Simulation summary

formula	case	method	Ge–Si separation at the saddle point for the bond that forms [Å]	H–Si separation at the saddle point for the bond that forms [Å]	Ge–H separation at the saddle point for the bond that breaks [Å]	Si-Si distance at the transition state, for a bond that the reaction breaks [Å]	lower limit on the imaginary-mode wavenumber at the TS [cm^-1]	zero-point energy correction to the transition-state energy relative to the separated reactants [eV]
H-capped silicon (100)-(2×1) surface, one H on each atom of the dimers	reaction GeH4 → GeH3* + H* (opening one of the surface's Si-Si bonds), 1.18 nm² cell	r2SCAN+rVV10	2.73	2.25	1.84	3.12	950	-0.05